- CsRbAgSbI6 in P4mm: PET-MAD-S 1.6 (machine-learned potential) (remark: doubtful: the cell and its end members may not have kept one structure) energy of mixing from Cs2AgSbI6 and Rb2AgSbI6 in the P4/mmm structure -1.477 meV/atom